DFT results

Crystal; Symmetry; Functional; Remark; Energy relative to the Cm order with 58% unlike pairs [meV/atom]
ZnHgSe₂; Pm, monoclinic; r2SCAN; doubtful: it includes the strain energy of another functional's geometry; 4.069